harmonic transition-state theory on RPBE//rev-vdW-DF2 run on reaction Ir(CH2CHCHCH2)(Cp)* + O* → Ir(CH2CHCHCH2)* + cyclo[CH(O)CHCHCHCH]* on Ir(211) (remark: the path may rise further; a lower minimum lies just before the saddle; only an estimate, as no saddle converged) finished: log10 of the forward rate constant in s⁻¹ (200 °C, per site at unit coverages) = -10.7, log10 of the forward rate constant in s⁻¹ (300 °C, per site at unit coverages) = -6.5, log10 of the forward rate constant in s⁻¹ (400 °C, per site at unit coverages) = -3.6